ScY2La3Te6 in C2/m, monoclinic by HSE06 hybrid DFT → theoretical band gap 0.00 eV
C16H24N2NiO10S2 in P-1, triclinic by HSE06 hybrid DFT → theoretical band gap 3.88 eV
Rh2BiO5 in Cmcm, orthorhombic by HSE06 hybrid DFT → theoretical band gap 0.00 eV
Cu5Mn2O10 in P-1 by HSE06 hybrid DFT → theoretical band gap 2.79 eV
CdZnTe2 in I-42d by GW (G₀W₀@r2SCAN) → theoretical band gap 2.08 eV
PuAg2Rb2Se4 in C2/m, monoclinic by r2SCAN+rVV10 → theoretical band gap 0.27 eV
Tl2CeScTe4 in P2/m by HSE06 hybrid DFT → theoretical band gap 0.76 eV
ZrHfGe2Sb2 in P4mm, tetragonal by r2SCAN meta-GGA → theoretical band gap 0.00 eV
Sn3Ga3Au4 in P3m1, trigonal by r2SCAN meta-GGA → theoretical band gap 0.00 eV
La3SbN in P6_3/mmc, hexagonal by r2SCAN+rVV10 → theoretical band gap 0.00 eV
Ge2Nb2O7 in P2_1, monoclinic by HSE06 hybrid DFT → theoretical band gap 2.70 eV
C13H8ClNO4 in Cc by HSE06 hybrid DFT → theoretical band gap 3.30 eV
La2MgSi3 in Fmmm by r2SCAN meta-GGA → theoretical band gap 0.00 eV
Ni6Gd3Si2 in Im-3m, cubic by r2SCAN meta-GGA → theoretical band gap 0.00 eV
Co2Al2Ge in P-3m1 by HSE06 hybrid DFT → theoretical band gap 0.00 eV
GaZnAsS in R3m, rhombohedral by HSE06 hybrid DFT → theoretical band gap 1.92 eV